HfRu2NiGe2 (P-4m2) / MACE-MPA-0 (machine-learned potential) / lowest optical-branch frequency at the BZ center (negative for an imaginary mode) 35.25 cm⁻¹